* Si(001)-2×1 surface without adsorbates, gain peak (mostly the antisymmetric Ge-H stretch of GeH2 bonded to two Ge) in the infrared difference spectrum (after less before, reacting groups only, field normal to the surface, 20 cm-1 line width) of the step Ge2H6(g) → Ge2H5* + H* (at the two atoms of one dimer (bare Si and bare Ge)), 2.4 nm² supercell: r²SCAN+rVV10 (remark: the product may have lower forms) band position (harmonic approximation) 2143 cm⁻¹
* a-InGaZnO (In:Ga:Zn = 3:1:1), In atom (bonded to 6 O; 2.31 Å from the defect) at an O vacancy holding one H (charge -1; as H on metal; the missing O was bonded to 2 In and 1 Ga; nearest metals In at 2.0 Å, Ga at 2.2 Å, In at 2.3 Å, In at 3.4 Å and Ga at 3.6 Å): r2SCAN (remark: such values missed their lab check, which had only other elements; a learned potential made the glass; metals trap two of the electrons, and in HSE06 such forms are almost never as stable as charge +1; the sign means little, as η is near 1) QCC C_Q for In-115 -237 MHz, asymmetry parameter of the nuclear quadrupole interaction 0.96
* interstitial O near the interface of amorphous Al2O3 on amorphous InGaZnO4, 5.0 Å into the amorphous Al2O3 from interface 2, bonded to 1 O at charge +2, bonded to 3 Al at charge -2: HSE06 (remark: one site in one model; shallow levels aren't counted; its depth differs with its charge) equilibrium trap charge state with E$_F$ at E$_v$ of a-InGaZnO$_4$ 2 e, stable charge state at the CBM of amorphous InGaZnO$_4$ -2 e
* amorphous HfO2 on monolayer MoS2, O atom (bonded to 3 Hf at 1.97 to 2.07 Å; 2.5 Å from the defect's centre; 6.5 Å into the amorphous HfO2 from the other interface) at an O vacancy (charge 0; 5.1 Å into the amorphous HfO2 from the interface) in a stack: PBEsol ΔSCF on HSE06+D3(BJ) geometries (remark: atoms' shifts narrowly missed their lab check; one small model of the interface) O 1s core-level shift relative to the same atom in the defect-free structure 0.06 eV, O 1s binding-energy shift excluding final-state screening, vs. the same atom with no defect 0.19 eV, final-state component of the O 1s CLS vs. the same atom in the defect-free cell -0.13 eV
* hexagonal La$_2$O$_3$, V$_{O}$-Si$_{La}$ associate, q = +2, 6-fold coordinated O site, C1 symmetry (nearly Cs): PBEsol at r²SCAN's lattice average distance between the defect Si atom and 4 neighboring O atoms 1.670 Å
* w-AlN, Ir$_{Al}$ center, charge -1, spin 3/2, about C3v symmetry, nucleus: Al with 4 N at 1.84 to 1.91 Å, 3.01 Å from the atom with the most spin, mean of 3 alike: r²SCAN on HSE06 geometries ²⁷Al quadrupolar coupling constant -4.47 MHz, atomic spin population (Voronoi partitioning) 0.012 electrons
* yttrium-substituted HfO$_2$ in the ferroelectric o-phase (Pca21) with a cation doping level of 12.5%, a compensating vacancy concentration of 3.12% of O sites and sequential dopant filling of adjacent (001) cation layers, zero stress, Hf$_{28}$Y$_4$O$_{62}$ supercell, homogeneous switching with the polar and spacer layers exchanging roles: HSE06 on r²SCAN+rVV10 geometries (remark: a more distorted form of the stress-free polar phase is lower) theoretical band-gap energy (at the transition state) 5.32 eV
* O vacancy near the SiO$_2$ interface on the polar faces of 4H-SiC (model 3), 3.8 Å into a-SiO$_2$ from interface 1, SiO$_2$/4H-SiC(0001) (Si face), 2 Si neighbors: HISS (remark: one site in one model; a metastable level in HSE06; includes a wider rearrangement of the stack; the carrier is trapped on other atoms nearby; its rebonding leaves an atom further out short of a bond; not converged with the cell's size; the same calculation in HSE06 missed its lab check) E$_t$ − E$_v$ (+2/+1), 4H-SiC 1.98 eV
* zinc-blende GaAs (#216), V$_{As}$-Ga$_{As}$ associate, charge +2, spin 1/2, about Cs symmetry, nucleus: As with 4 Ga at 2.44 to 2.47 Å, 3.99 Å from the atom with the most spin, mean of 2 alike: HSE06 (remark: probably depends on the cell's size) C$_Q$(⁷⁵As) 18.2 MHz, nuclear quadrupole coupling asymmetry η 0.31, atomic spin population (Voronoi partitioning) 0.070 electrons, local s-channel spin population (PAW-sphere projection) 0.003 electrons, l = 1 component of the spin population in the atom's PAW sphere 0.038 electrons, integrated d spin density inside the atomic PAW sphere 0.001 electrons
* gaseous Se(NEt2)(OH), name: (diethylamido)(hydroxo)selenium: ωB97X-D3(BJ) zero-point vibrational energy 4.208 eV
* heavily doped CdTe (F-43m) with 6.25% substitution of Cd by In ([In] = 9.0×10²⁰ cm⁻³), neutral dopant repeated periodically, cell clamped at the dopant-free r2SCAN+rVV10 lattice, SO coupling ignored: r2SCAN (remark: not checked against measurements; its carriers are neither clearly free nor bound) In character of the CBM 14 %, conduction-band-edge spin splitting ΔE$_c$ (minority − majority) 0.112 eV
* a regular O atom (as a self-trapping site) near the interface of amorphous HfO2 on amorphous InGaZn4O7, 2.3 Å into the amorphous InGaZn4O7 from interface 2, at a site bonded to 1 Ga + 1 In + 1 Zn, Fermi level at the VBM of amorphous InGaZn4O7: HSE06 (remark: one site in one model; not checked against measurements) formation energy referenced to the neutral as-built site, charge state 0 0.00 eV